Calculated properties

Calculations on monoclinic Rb<sub>2</sub>SrSn<sub>2</sub>Te<sub>4</sub> (C2/m) with r²SCAN+rVV10 yield a band centre from the valence band top (filled shells, Te 5s) of -10.74 eV, an electrons per atom (filled shells, Te 5p) of 4.8 and a band centre from the valence band top (filled shells, Te 5p) of -2.05 eV.